Calculated properties

* (11-20) rhombohedral Ta<sub>2</sub>AlC surface [#160], slab thickness = 9.2 Å: DFT-PBEsol workfunction 3.76 eV
* (100) orthorhombic Rh<sub>2</sub>Pt surface [#62], slab thickness = 8.1 Å: hybrid DFT (HSE06) workfunction 4.49 eV
* (110) cubic Rh<sub>2</sub>ZnGe surface [#225], slab thickness = 4.2 Å: optB88-vdW workfunction 4.99 eV
* (100) tetragonal NiAu<sub>2</sub>In surface [#139], slab thickness = 8.1 Å: DFT-PBEsol workfunction 4.80 eV
* (11-20) rhombohedral Zr<sub>3</sub>TaC<sub>2</sub>N<sub>2</sub> surface [#166], slab thickness = 8.0 Å: hybrid DFT (HSE06) workfunction 2.86 eV
* ordered Hf<sub>0.25</sub>Zr<sub>0.75</sub>S<sub>2</sub>, As<sub>S</sub> (next to 3 Zr) in a sheet, substitution level 1/24: DFT (r2SCAN) workfunction 6.54 eV
* (101) tetragonal PdNi<sub>2</sub>Al<sub>3</sub> surface [#123], slab thickness = 5.5 Å: HISS workfunction 4.50 eV
* Ti4TaN4 [I4/m], (100) surface, 10.0 Å film: WC workfunction 2.66 eV
* (010) monoclinic TiMo<sub>3</sub> surface [#11], slab thickness = 8.8 Å: DFT (r2SCAN) workfunction 4.52 eV
* RhPt8Pd2 [C2/m], (001) surface, 5.9 Å film: r2SCAN+D3(BJ)-ATM workfunction 5.03 eV
* (100) tetragonal MnPdP surface [#129], slab thickness = 5.4 Å: HSE12s workfunction 4.41 eV
* (11-20) trigonal IrCu<sub>3</sub>Al<sub>6</sub> surface [#156], slab thickness = 4.1 Å: DFT (r2SCAN) workfunction 4.71 eV
* (100) tetragonal Ti<sub>4</sub>Co surface [#87], slab thickness = 10.5 Å: HISS workfunction 3.79 eV
* Pd7GaAs2 [I4/mmm], (100) surface, 7.9 Å film: TM workfunction 4.62 eV
* LaPtAs, (110)-oriented film, ~7 Å thick, indexed on the ordered crystal's axes: DFT-PBEsol workfunction 3.61 eV
* (010) orthorhombic Pd<sub>2</sub>NiTe<sub>2</sub> surface [#72], slab thickness = 5.6 Å: hybrid DFT (HSE06) workfunction 4.70 eV